DFT-PBEsol run on AlBeIrZr (P-42m) finished: energy of formation = -0.51 eV per atom
DFT-r2SCAN run on ordered W0.5Mo0.5Te2 (Amm2) (remark: doubtful: it includes the strain energy of another functional's geometry) finished: energy of formation = -0.18 eV per atom